Computed values

compound  symmetry  system  theory  remark  result
Al2SeSBrCl  Pm, #6  1/1 superlattice  TPSS  -  hole mass (harmonic mean over directions) 1.134 m_e; median energy of the optical transitions 7.493 eV
GeAsSe  C2/m  -  DFT-r2SCAN  -  hole mass (harmonic mean over directions) 0.422 m_e
GdLuO3  P3m1  1 + 1 superlattice  MVS  -  hole mass (harmonic mean over directions) 1.002 m_e; largest spin moment on one atom 6.747 μB
β-cristobalite SiO2  I-42d, #122  -  MS0  -  hole mass (harmonic mean over directions) 2.640 m_e
AlNbO4  Fd-3m, #227  -  MS2  -  hole mass (harmonic mean over directions) 1.716 m_e
CaMgTaN3  C2, #5  -  DFT-PBEsol  -  hole mass (harmonic mean over directions) 0.542 m_e
Sn3Pb3SeSTe4  P1, #1  2/2 superlattice  BEEF-vdW  doubtful  hole mass (harmonic mean over directions) 0.152 m_e
AgAlCl3I  P1, #1  -  DFT-r2SCAN  doubtful  hole mass (harmonic mean over directions) 2.123 m_e
CuAgSc2S4  I-4, #82  1/1 superlattice  DFT-PBEsol  -  hole mass (harmonic mean over directions) 1.289 m_e; median energy of the optical transitions 3.938 eV
LaBrClI  P-1, #2  2/2 superlattice  SCAN+rVV10  -  hole mass (harmonic mean over directions) 1.344 m_e
YBiO4  C2/c, #15  -  DFT-PBEsol  -  hole mass (harmonic mean over directions) 2.779 m_e; shear modulus (Hill average) 59.06 GPa; Young's modulus (Hill average) 154.8 GPa; highest zone-centre vibration of the computed cell 615.3 cm⁻¹; Poisson's ratio (Hill average) 0.310; longitudinal speed of sound in a polycrystal 5.292 km/s
Li2Nb2FeRuPb2  P-4m2, #115  1/1 superlattice  BEEF-vdW  -  hole mass (harmonic mean over directions) 1.014 m_e
Mg4ZnHgAs4  P3m1  1 + 1 superlattice  r2SCAN+D3(BJ)  -  hole mass (harmonic mean over directions) 0.308 m_e; median energy of the optical transitions 3.628 eV
CsRhS2  R-3m, #166  -  DFT-PBEsol  -  hole mass (harmonic mean over directions) 0.957 m_e
KYbSe2  P63/mmc, #194  -  DFT-r2SCAN  -  hole mass (harmonic mean over directions) 0.514 m_e
K2TaNbO6  R3m, #160  1/1 superlattice  MS0  doubtful  hole mass (harmonic mean over directions) 1.747 m_e